Simulation summary

Within transition-state theory on optB88-vdW//r2SCAN+rVV10, tricarbonyl(trimethylenemethane)ruthenium adsorbed on a full inhibitor layer of 2,2,6,6-tetramethyl-3,5-heptanedione (enol) (bound by Hthd → C11H19O2* + ½ H2; 1.3 per nm²), less one molecule per cell, on clean Cu(111) surface (1.48 nm² periodic slab model) (remark: not checked against measurements; the inhibitors move aside, over an unknown barrier; with estimated vibrations) is found to have a log10[k_des,mol (s⁻¹)] at 150 °C of 9.1, a log10[k_des,mol (s⁻¹)] at 250 °C of 10.9 and a log10[k_des,mol (s⁻¹)] at 350 °C of 12.0.
Within rev-vdW-DF2//r2SCAN+rVV10, the reaction [C6H5N]H* + SiH3(NSi2H6) → [C6H5N]SiH3* + disilazane at a full inhibitor layer of aniline (bound by aniline → C6H6N* + ½ H2; 2.7 per nm²) on clean W(110) surface (1.48 nm² periodic slab model) (remark: not checked against measurements; from a constrained structure, not a true saddle) is found to have a transition-state energy relative to the separated reactants of -0.21 eV and an activation barrier relative to the adsorbed state of 0.40 eV.
Within r2SCAN+rVV10, the reaction C4H9S* + H* → BuSH at a full inhibitor layer of butanethiol (bound by BuSH + NH2* → C4H9S* + NH3; 3.8 per nm²) on amine-functionalized monoclinic HfO2(001) bearing 3.8 bridging NH2 and 3.8 bridging OH groups per square nanometer (1.06 nm² periodic slab model) (remark: this method missed its lab check on layers' densities and losses; a lower path may exist; the slab has a lower form) is found to have an activation energy barrier of 1.10 eV.
The reaction [C8H17O3P]H* + Hf(NMe2)4 → [C8H17O3P]Hf(NMe2)3* + HNMe2 (Hf(NMe2)4 = tetrakis(dimethylamido)hafnium) at a full inhibitor layer of octylphosphonic acid (bound by OctPO3H2 + OH* → PC8H18O3* + H2O; 4.1 per nm²), less one molecule per cell, on amorphous SiO2 surface with an OH density of 4.1 nm⁻² (1.45 nm² periodic slab model) was studied in rev-vdW-DF2//r2SCAN+rVV10 (remark: not checked against measurements; one patch of a glass that a learned potential made; the reference layer relaxed to a lower form; the slab has a lower form), where its adsorbed-product state energy with respect to the isolated reactants equals -1.12 eV.
Within transition-state theory on optB88-vdW//r2SCAN+rVV10, the reaction [C5H7O2]* + RuCpEt(CO)2 → Et* + [C5H7O2]Ru(C5H5)(CO)2* (RuCpEt(CO)2 = dicarbonyl(cyclopentadienyl)(ethyl)ruthenium) at a full inhibitor layer of acetylacetone (enol) (bound by Hacac → C5H7O2* + ½ H2; 3.4 per nm²) on bare TiN(100) slab (1.78 nm² surface unit cell, gas-phase pressure of 10 Pa) (remark: not checked against measurements; from a constrained structure, not a true saddle; its electronic state is in doubt; the final products' energy is unknown; with estimated vibrations) is found to have a common logarithm of the net per-site reaction rate in s⁻¹ at 150 °C, competition from other reactions ignored of -52.5, a common logarithm of the net per-site reaction rate in s⁻¹ at 250 °C, competition from other reactions ignored of -42.9 and a common logarithm of the net per-site reaction rate in s⁻¹ at 350 °C, competition from other reactions ignored of -36.3.
Within transition-state theory on rev-vdW-DF2//r2SCAN+rVV10, the reaction [C6H17N2Si]* + CoCp2 → C5H5* + [C6H17N2Si]Co(C5H5)* (CoCp2 = bis(cyclopentadienyl)cobalt) at a full inhibitor layer of bis(dimethylamino)dimethylsilane (bound by SiMe2(NMe2)2 → SiC6H17N2* + ½ H2; 1.9 per nm²) on bare Ru(0001) (1.57 nm² cell, gas at 10 Pa) (remark: not checked against measurements; from a constrained structure, not a true saddle; with estimated vibrations) is found to have a log10 k_fwd (k_fwd in s⁻¹, adsorbed reactant) at 250 °C of -14.0.